We ran TASK on r2SCAN+rVV10 geometries on a shorted metal-ferroelectric-metal structure of Pca2_1 Hf0.5Zr0.5O2(001) with Ti-terminated TiN(111) as top and bottom electrodes (thickness 8 cation planes, ordered alloy, NaCl-type TiN strained to the film, abrupt single-domain model, cubic fluorite as the polarization reference, top interface with 1/2 additional H per outermost cation, polarization up (toward the top)) (remark: the same calculation in HSE06 missed its lab check) and found that its electron Schottky barrier height with polarization pointing away from the interface is 1.24 eV, its n-type SBH (polarization into the interface) is 1.74 eV, its hole barrier height for polarization directed away from the interface is 4.11 eV and its hole Schottky barrier height with polarization pointing toward the interface is 3.61 eV.